First-principles data

SevenNet-l3i5 (machine-learned potential) run on AlGa₂O₆Sc (space group Cm) finished: atomic volume = 11 Å^3/atom
r2SCAN run on CoPdSi₂(001) surface (space group P2₁), 13.8 Å slab (remark: doubtful: it includes the strain energy of another functional's geometry) finished: γ_surf = 1.2 J/m^2